Calculated properties

[HSE06 on r²SCAN geometries] low-density a-InGaZnO4 (ρ = 4.75 g/cm³), O atom (bonded to 1 In and 2 Ga at 1.83 to 2.19 Å), defect-free, quenched sample 8 (remark: such values missed their lab check; a learned potential made the glass): ¹⁷O quadrupolar coupling constant C_Q = 5.48 MHz
[r²SCAN ΔSCF on r²SCAN+rVV10 geometries] (101)-oriented α-cristobalite SiO2 with a single-silanol surface concentration of 4.9 × 10¹⁴ cm⁻², O atom (in a molecule with no bond to the surface; bonded to H and P; donating an H bond to O; one of 2 alike) of intact adsorbed BuPO3H2, coverage 0.61 per nm² (remark: its lab check passed, but had no case like this): binding energy Eb of the oxygen 1s level with respect to the vacuum level of the surface without adsorbates (calibrated to one measured line) = 538.67 eV, ΔEB(O 1s) relative to the substrate line = 0.70 eV, O 1s initial-state shift vs. the substrate line = 0.37 eV, relaxation contribution to the O 1s chemical shift with respect to the substrate peak = 0.33 eV